DFT results

formula	system	functional	remark	⁷¹Ga NMR quadrupolar coupling parameter C_Q [MHz]	asymmetry parameter of the nuclear quadrupole interaction
InGaZnO4 (amorphous)	Ga atom (bonded to 4 O; 2.89 Å from the defect) at an O vacancy (charge 0; the missing O was bonded to 3 In and 1 Ga; nearest metals In at 1.9 Å, In at 2.0 Å, In at 2.5 Å, Ga at 2.5 Å and Ga at 2.9 Å)	r²SCAN	such values missed their lab check; a learned potential made the glass	-11.2	0.69